Calculated properties

[TASK on r²SCAN geometries] tetragonal SnO2 (P42/mnm) doped with 5.7×10²⁰ cm⁻³ P (2.08% of the Sn sites), neutral dopants in a periodic supercell, undoped r2SCAN lattice parameters, without SOC (remark: the same calculation in HSE06 missed its lab check): optical band gap widening of the undoped host with the same number of electrons in the rigid-band model = 0.956 eV, optical mass for the same number of electrons added to the frozen bands of the undoped host = 0.358 mₑ, unscreened free-carrier plasma energy from rigid filling of the undoped host's conduction bands to the same electron concentration = 1.49 eV
[HSE] interstitial O near the interface of amorphous La2O3 on amorphous SiO2, 5.3 Å into the amorphous La2O3 from interface 1, bonded to 3 La + 1 O at charge +2, bonded to 4 La at charge -2 (remark: one site in one model; a metastable level; this method missed its lab check; includes rebonding): vertical transition level relative to the a-La2O3 valence band maximum, q = +1 → 0 = 2.90 eV, ionic relaxation energy in charge state 0 after a vertical transition from charge state +1 = 2.19 eV, 1D configuration coordinate offset ΔQ, charge states +1/0 = 20.4 amu^½ Å
[r²SCAN+rVV10] a single Mg adatom at a B step (with a triangular microfacet) of Mg(0001) (remark: this method missed its lab check on barriers): upper-terrace surface diffusion activation energy, hop mechanism = 0.011 eV, migration barrier along the step bottom, by hopping = 0.148 eV, step-descent barrier by hopping, from the upper step edge = 0.131 eV, Schwoebel barrier for hopping over the step edge (descent saddle less terrace saddle) = 0.119 eV, push-out barrier for step descent, from the upper edge = 0.004 eV, Ehrlich–Schwöbel barrier via atomic exchange (saddle-point energy at the step minus that on the terrace) = -0.007 eV
[r²SCAN] amorphous indium gallium oxide with an atomic In:Ga ratio of 1:1, O atom (bonded to 3 In; 2.80 Å from the defect) at an O vacancy (charge +2; the missing O was bonded to 1 In and 2 Ga; nearest metals In at 2.4 Å, Ga at 2.9 Å, In at 3.3 Å, Ga at 3.4 Å and Ga at 3.5 Å) (remark: such values missed their lab check; a learned potential made the glass; includes a lasting rearrangement of the glass): ¹⁷O NMR quadrupolar coupling parameter C_Q = 6.05 MHz, asymmetry parameter of the nuclear quadrupole interaction = 0.24
[GGA-PBEsol] interfacial Hf at coincident Mo(110)/Ru(0001), one solute per 1.05 nm² of interface, lattice-matched at 15:16 surface cells with a 24.7° twist, mismatch strain of 3% and 0.9% taken up by Ru (remark: not checked against measurements; an idealized interface, with no sites tried inside the Ru): solute segregation energy to the lowest-energy site from a substitutional site in bulk Mo (negative if bound) = -0.30 eV
[RPBE ΔSCF on r²SCAN+rVV10 geometries] uncovered (111) face of CoSi2 with a terminal silicon–cobalt–silicon trilayer, surface Si atom (bonded to 3 Co and 2 Si, and to Cl and W of the adsorbate; 0.1 Å above the adsorbate-free surface's top heavy atom) beside reacted WOCl4 (split into Cl2OW (on Co and Si), Cl (on Si) and Cl (on Co and Si)), at a coverage of 0.91/nm² (remark: its lab check passed, but had no case like this; other products may be lower): Si 2p3/2 core-level binding energy relative to EF (calibrated against one experimental peak) = 99.67 eV, ΔBE(Si 2p3/2) vs. the substrate peak = 0.17 eV
[r²SCAN on PBEsol geometries] Ru in P63/mmc, randomly placed Pt atoms on Ru sites, 3.1 per 100 lattice sites: estimated relative weight of Ru states in the Fermi-level PDOS = 98 %, estimated relative weight of Pt states in the Fermi-level PDOS = 2 %
[GGA-PBEsol] Ca-doped polar orthorhombic HfO2 (Pca2₁) with Ca on 6.25% of cation sites and charge-compensating vacancies on 3.12% of O sites, (111) film, +2% biaxial strain, Hf30Ca2O62 SQS cell, homogeneous polarization switching via the tetragonal phase (remark: not checked against measurements; the tetragonal structure is distorted): polarisation switching barrier = 35.6 meV per formula unit, energy of the polarization-reversed state with respect to the starting state, for a fixed dopant arrangement = 29.3 meV per formula unit, ½ΔP on switching, c-axis component = 39.2 μC/cm²
[r²SCAN+rVV10 on rescaled rev-vdW-DF2 geometries] interstitial F atom beneath the Ti(0001) surface, 1.9 F nm⁻², minimum-energy site for 2.15 Å ≤ depth ≤ 4.3 Å (remark: the same calculation in rev-vdW-DF2 missed its lab check on pure metals; magnetic, but relaxed without spin): F absorption energy relative to gas-phase HF − ½ H2 (negative = exothermic) = -1.56 eV, E − E(F on surface) = 1.73 eV
[PBEsol on HSE06 geometries] cubic Y2O3, substitutional zinc impurity at the yttrium site, charge -2, spin 1/2, on the Y site with 6 O at a mean 2.28 Å, about C1 symmetry, nucleus: Zn with 3 O at 2.00 to 2.07 Å, part of the defect and with the most spin (remark: this charge is never the stable one; the isotropic part lacks core polarization): isotropic part of the zinc-67 hyperfine coupling = 315 MHz, ⁶⁷Zn anisotropic hyperfine constant b (A∥ = a + 2b) = 10.4 MHz
[ωB97M-V//ωB97X-D3(BJ)] gaseous Ni(OH)(hfac), name: (hexafluoroacetylacetonato)(hydroxo)nickel (remark: spin-contaminated): C 2p contribution to the orbital from which the electron is removed in vertical ionisation = 54 %, O 2p contribution to the orbital from which the electron is removed in vertical ionisation = 40 %, root-mean-square orbital radius r_rms of the electron removed by vertical ionization = 1.8 Å
[HSE06 on r²SCAN geometries] interstitial Y atom in Si-rich hydrogenated amorphous silicon nitride (a-SiN:H) containing 13 at.% H, total charge +1, EF halfway between the band edges, sample mean over cells with the metal at each cell's lowest-energy site (remark: not checked against measurements; the glass is a bond-switching model): E_sol vs. isolated Y atom = -5.14 eV